First-principles data

Calculations on Sr3Cu2Ga4 (100) in C2/m, no. 12 (terminated by Cu over Ga) with r2SCAN meta-GGA yield a work function of 3.6 eV.

Calculations on the (211) surface of NiHg4 in Im-3m (ending in 2 Hg over NiHg2) with r2SCAN meta-GGA yield a work function of 4.1 eV.

With r²SCAN+rVV10, we obtain for BiIn3Te2 (101) in I4/mmm, no. 139 (terminated by a half layer of Bi over In) a work function of 4.4 eV.

With r2SCAN meta-GGA, we obtain for type-I clathrate elemental silicon (211) (terminated by a half layer of Si over Si, Si, 3 Si and 2 Si) a work function of 4.8 eV. In experiments on Si (Fd-3m), the work function is 4.91 eV.